DFT results

According to HSE06 ΔSCF on r2SCAN+rVV10 geometries, a surface In atom (bonded to 5 O, and to Br of the adsorbate; 0.9 Å below the adsorbate-free surface's top heavy atom; one of 2 alike) beside reacted HBr (split into Br (on In) and H (on O)) on pristine bixbyite-type In2O3(111) (surface coverage 0.56 nm⁻²) (remark: its lab check passed, but had no case like this; other products may be lower) has a core-level In 3d5/2 binding-energy shift (relative to the substrate's own line) of 0.23 eV.